Computed values

r2SCAN+rVV10 gives an aluminum substitutional on gallium in Ga2 Si1 V5 (I4/mcm) (Al doping level: 12.5%) a density of states within about 0.4 eV of the Fermi level of 0.550 states/eV per atom.